Task: estimate the rSCAN result for Co10CuNi [Cm] (remark: doubtful: it includes the strain energy of another functional's geometry).
Answer: formation enthalpy 0.0 eV atom⁻¹

Task: estimate the SevenNet-l3i5 (machine-learned potential) result for La$_2$YIn$_3$Se$_6$ [C2/m].
Answer: formation enthalpy -1.3 eV atom⁻¹

Task: estimate the rMS-RPBEl result for La$_2$NiGaSi$_2$ [Imm2] (remark: doubtful: it includes the strain energy of another functional's geometry).
Answer: formation enthalpy -0.7 eV atom⁻¹

Q: What does rev-vdW-DF2 give for a sheet of GeBi2Se4 [R3m] (1 layer)?
A: The formation enthalpy is -0.3 eV atom⁻¹.

Q: What does r²SCAN give for YNiGa$_2$ [Cmcm]?
A: The formation enthalpy is -0.7 eV atom⁻¹.

Q: What does r²SCAN give for Y$_3$LuSc$_4$In$_2$N$_{10}$ [C2]?
A: The formation enthalpy is -1.6 eV atom⁻¹.

Task: estimate the PET-OMAD-S (machine-learned potential) result for La$_5$Se$_4$S [I4/mmm].
Answer: formation enthalpy -1.9 eV atom⁻¹

Task: estimate the GGA-PBEsol result for ScSnTe [P4/nmm].
Answer: formation enthalpy -0.8 eV atom⁻¹

Task: estimate the vdW-DF-C09 result for Cs$_4$OBr$_2$ [I4/mmm] (remark: doubtful: it includes the strain energy of another functional's geometry).
Answer: formation enthalpy -1.9 eV atom⁻¹

Q: What does r²SCAN give for CaMg$_2$InO [P4/mmm]?
A: The formation enthalpy is -1.2 eV atom⁻¹.

Q: What does HSE give for CaZrIr$_2$ [P4/mmm] (remark: doubtful: it includes the strain energy of another functional's geometry)?
A: The formation enthalpy is -0.7 eV atom⁻¹.

Q: What does GGA-PBEsol give for SrPdCuGe2 [I-4m2]?
A: The formation enthalpy is -0.6 eV atom⁻¹.

Q: What does WC give for TiMnRuAl [F-43m] (remark: doubtful: it includes the strain energy of another functional's geometry)?
A: The formation enthalpy is -0.5 eV atom⁻¹.

Q: What does LAK give for TiRu$_4$Si$_2$Ge [Pmmm]?
A: The formation enthalpy is -0.6 eV atom⁻¹.

Q: What does r²SCAN give for Hf2Zr2C3 [P-1]?
A: The formation enthalpy is -1.0 eV atom⁻¹.

Q: What does GGA-PBEsol give for Hf2TiCu4Si4 [Immm]?
A: The formation enthalpy is -0.5 eV atom⁻¹.